Formula  Symmetry  Case  Method  Remark  Defect formation enthalpy ΔH_f [eV]
Al4 Nb3 O16 Ta1  #71  point defect V_Al× (site 1 of 2), pure-element reservoirs, 24-atom supercell  PBEsol  -  12.3
Mg2 O7 Zn5  #160  point defect V_Zn× (site 3 of 5), pure-element reservoirs, 42-atom supercell  r2SCAN+D4  doubtful: it includes the strain energy of another functional's geometry  6.2
ordered In₀.₅Ga₀.₅Se  -  point defect In_Ga× in a sheet, pure-element reservoirs, 48-atom supercell  r2SCAN  -  0.0
ordered Si₀.₅Sn₀.₅  #1  point defect Snᵢ×, Si-rich environment, 24 atoms per supercell  PBEsol  doubtful  1.3
rock-salt ZrN  Fm-3m  neutral N interstitial, 32-atom cell, N-rich  r2SCAN  -  2.6
ordered PbS₀.₅Se₀.₅  #166  point defect Se_S×, pure-element reservoirs, 28-atom supercell  LDA  doubtful: it includes the strain energy of another functional's geometry  0.2
TiNbO4  Pmma  neutral Ti-on-Nb antisite, 24-atom cell, from the pure elements  PBEsol  -  -2.1
Ga4SbAs3  P3m1  neutral Ga vacancy (site 4 of 4), 32-atom cell, from the pure elements  r2SCAN+rVV10  doubtful: it includes the strain energy of another functional's geometry  1.9
tetragonal WSi₂  -  point defect V_Si×, 27-atom supercell at -0.5% equibiaxial strain parallel to (001), W-rich growth conditions  LDA  doubtful: it includes the strain energy of another functional's geometry  2.2
N2 Si1 Zn1  #160  point defect Si_N× (next to 3 Si and 1 Zn), pure-element reservoirs, 28-atom supercell  PBEsol  -  4.4
HgZnTe2  R3m  neutral Te-on-Zn antisite, 28-atom cell, from the pure elements  PBEsol  -  2.2
ordered In₀.₅Ga₀.₅S  #160  point defect V_S× (next to 3 Ga), pure-element reservoirs, 28-atom supercell  MACE-MPA-0+D3(BJ) (machine-learned potential)  -  3.2
Mo1 Nb1 S4  #187  point defect V_Mo×, pure-element reservoirs, 24-atom supercell  optB88-vdW  doubtful: it includes the strain energy of another functional's geometry  6.4
Al2 In1 O6 Sc1  #146  point defect V_Sc×, pure-element reservoirs, 40-atom supercell  PBEsol  -  12.6
ordered Ga₀.₅In₀.₅N  #156  point defect Inᵢ×, pure-element reservoirs, 36-atom supercell  r2SCAN  -  7.5
ordered Si₀.₅Ge₀.₅  #1  point defect Ge_Si× (site 6 of 6), Ge-rich environment, 48 atoms per supercell  SCAN  doubtful: it includes the strain energy of another functional's geometry  0.0
hcp Ru  #194  point defect Oᵢ×, pure-element reservoirs, 36-atom supercell  SevenNet-l3i5 (machine-learned potential)  -  3.4
Ga1 Zr2  #140  point defect Zr_Ga×, Zr-rich environment, 24 atoms per supercell  PBEsol  -  0.6
ordered Si₀.₅Ge₀.₅O₂  #65  point defect V_Ge×, -2.25% equibiaxial strain parallel to (001) ({001} of the underlying tetragonal lattice), 24-atom simulation cell, pure elements as reservoirs  rSCAN  doubtful: it includes the strain energy of another functional's geometry  12.0
Pb4SnS2Se3  C2/m  neutral Pb vacancy (site 2 of 2), 30-atom cell, from the pure elements  r2SCAN  -  1.9
Ge1 Sb2 Sn1 Te5  #8  point defect V_Te× (site 4 of 5), pure-element reservoirs, 36-atom supercell  r2SCAN  doubtful: it includes the strain energy of another functional's geometry  1.5
Ca2 N2 Zn1  #139  point defect V_N×, pure-element reservoirs, 25-atom supercell  PET-OMat-S (machine-learned potential)  -  1.3
Hf1 N4 Ti2 Zr1  #119  point defect V_N× (next to 2 Hf, 3 Ti and 1 Zr), pure-element reservoirs, 32-atom supercell  PET-MAD-S 1.6 (machine-learned potential)  -  3.0
C1 Si1  #38  point defect Hᵢ×, biaxially strained by +3% in the ordered crystal's own (001) plane, supercell of 32 atoms, silicon-rich  PBEsol  -  0.9